Calculated properties

a free-standing (111) film of 6 cation layers cut from polar orthorhombic (Pca21) HfO2, polar axis c, 1×2 cell, with 2 × (OH⁻ added on the positive face and H⁺ added on the negative face) per 90 Å² cell
functional: PBEsol on r2SCAN+rVV10 geometries
remark: not checked against measurements; sensitive to the arrangement of H
vacuum level at the polarization's positive face minus that at its negative face: 0.33 eV

gas-phase oxidative addition RhCp + H2 → RhH2Cp
functional: r2SCAN-D4 on a saddle from the learned potential OrbMol-v2
remark: not checked against measurements; DFT didn't confirm this saddle
transition-state electronic energy relative to the separated reactants (triplet path, step 1 of 2): -1.2 kJ/mol
transition-state electronic energy relative to the separated reactants (triplet path, step 2 of 2): -90.9 kJ/mol

InGaZnO₄ (space group R3m) doped with 1.4×10²¹ cm⁻³ Zr on 11.1% of the Ga sites, Ga and Zn ordered into separate layers, periodic impurities in the neutral charge state, lattice vectors from r2SCAN before doping, SOC off
functional: LAK on r2SCAN geometries
remark: the same calculation in HSE06 missed its lab check
rise of the absorption edge (undoped host with as many electrons in rigid bands): 1.323 eV
optical effective mass (undoped host with as many electrons in rigid bands): 0.466 m_e
unscreened plasma energy (undoped host with as many electrons in rigid bands): 2.01 eV

reaction Ti(CH3CH(CH3)O)3* → Ti(CH3CH(CH3)O)2* + CH3CH(CH3)O* on Si-terminated C49-TiSi2(021) (axes a < c < b)
functional: harmonic transition-state theory on RPBE//rev-vdW-DF2
remark: the surface itself rearranges
log10 of the backward rate constant in s⁻¹ (300 °C, per site at unit coverages): 8.0

α-quartz SiO2 (P3221), Sn on Si's site next to interstitial H, charge 0, spin 1/2, about C1 symmetry, nucleus: O with 1 Si at 1.61 Å and 1 Sn at 1.95 Å, 1.95 Å from the atom with the most spin
functional: HSE06
principal ¹⁷O hyperfine value (smallest in size): -40.4 MHz
principal ¹⁷O hyperfine value (middle in size): -40.9 MHz
principal ¹⁷O hyperfine value (largest in size): -103 MHz
core-polarization part of the isotropic ¹⁷O hyperfine coupling: 16.3 MHz

dissociative attachment of a free electron to SiHFClBr (gas phase, products SiHFBr⁻ and Cl)
functional: r2SCAN-D4//ωB97X-D3(BJ)
remark: not checked against measurements
thermochemical threshold energy at 0 K: 2.71 eV

N(CH₃)₂ on Si-terminated t-MoSi₂(112), periodic surface cell of 1.24 square nanometres
functional: r2SCAN+rVV10//rev-vdW-DF2
remark: not checked against measurements; the surface itself rearranges
mean formation energy per adsorbate (5.6 per nm², against CH4(g), NH3(g) and H2(g)): 1.31 eV
mean formation energy per adsorbate (6.5 per nm², against CH4(g), NH3(g) and H2(g)): 1.57 eV

pristine (100) surface of TiN, reaction [C6H18NSi2]* + MoO2Cl2 → Cl* + [C6H18NSi2]MoO2Cl* at a full inhibitor layer of hexamethyldisilazane (bound by SiMe3(NHSiMe3) → Si2C6H18N* + ½ H2; 1.7 per nm²), 1.78 nm² periodic slab model
functional: r2SCAN+rVV10
remark: not checked against measurements; a lower path may exist; its electronic state is in doubt; the top may be a constrained point on the way into the layer
transition-state energy (relative to the separated reactants): -0.54 eV

orthorhombic LaPd (Cmcm)
functional: r2SCAN with spin–orbit coupling
remark: not checked against measurements
Fermi surface area summed over both spins: 24.7 Å⁻²
mean Fermi velocity: 5.77 ×10⁵ m/s
density of states at the Fermi level: 0.703 states/(eV atom)

amorphous InGaZnO₄, O atom (bonded to 1 In and 2 Zn; 3.68 Å from the defect) at interstitial H (charge -1; as a hydroxyl; nearest metals Zn at 2.2 Å, Ga at 2.2 Å, Ga at 2.6 Å, Zn at 2.8 Å and In at 3.1 Å)
functional: LAK on r2SCAN geometries
remark: such values missed their lab check; a learned potential made the glass; metals trap two of the electrons, and in HSE06 such forms are almost never as stable as charge +1; includes a lasting rearrangement of the glass
quadrupole coupling C_Q of ¹⁷O: 5.73 MHz

the reaction NH3* + O* → NH2* + OH* on Al-terminated θ-CuAl2(001)
functional: rev-vdW-DF2
remark: this method missed its lab check
activation barrier from the separately adsorbed reactants: 0.96 eV

gas-phase dissociative electron attachment e⁻ + NEtMe2 → CH3N(CH2)CH2CH3⁻ + H, parent molecule: ethyldimethylamine
functional: CCSD(T)//ωB97X-D3(BJ)
remark: not checked against measurements
thermochemical threshold energy at 0 K: 4.14 eV

c-boron nitride, H–Si complex (Hᵢ–Si_B), most stable configuration of each charge state
functional: DD-r2SCAN
remark: the pair may not be bound; not checked against measurements
transition level above valence band (+2/0): 2.89 eV
pressure coefficient of the transition level's height above the valence band (+2/0): -6 meV/GPa
pressure coefficient of the transition level's depth below the conduction band (+2/0): 10 meV/GPa

a-Al₃O₃N, one Ar atom, most stable site in a single supercell, center 2.08 Å from the nearest unperturbed host atom, shortest guest–host distance d(Ar–Al) = 2.39 Å
functional: PBE0-D3(BJ) on r2SCAN+rVV10 geometries
remark: not checked against measurements; a learned potential made the glass
solution energy (from the free gas, negative if bound): 2.21 eV

unimolecular decomposition HfF₃(OH)⁻ → F + HfF₂(OH)⁻ in vacuum
functional: ωB97M-V//ωB97X-D3(BJ)
remark: not checked against measurements
dissociation energy at 0 K: 6.01 eV

Si(100)-(2×1), with one Cl on each dimer atom, etch step (*Si)2SiCl2 + H2O(g) → (*Si)SiCl2(OH) + *SiH (H2O breaking the Si-Si back bond; once the site has reacted with 1 Cl2), 1.18 nm² cell
functional: r2SCAN+rVV10
remark: this method missed its lab check on barriers; includes the strain of a crowded layer
activation barrier (from the adsorbed state): 0.28 eV
transition-state energy (relative to the separated reactants): 0.10 eV
reverse barrier: 1.72 eV
overall barrier (largest rise from any state to a later one): 0.28 eV